compound & system & functional & ΔE_f [eV] \\
\hline
cubic Li3Sb & neutral lithium-site vacancy (V_{Li}) (next to 4 Li and 4 Sb), lithium-rich, 32 atoms/cell & LDA & 1.3 \\